DFT results

CdGeTeO6 in P312 was studied in BEEF-vdW, where its K0 equals 112 GPa. Cs2NaIrCl6 in P-3m1 was studied in PET-OMAD-S (machine-learned potential), where its K0 equals 8 GPa. Within MACE-MPA-0 (machine-learned potential), Li2InAlSe4 in I-4 is found to have a K0 of 33 GPa. Within DFT-PBEsol, Au3VSe4 in P-43m is found to have a K0 of 36 GPa.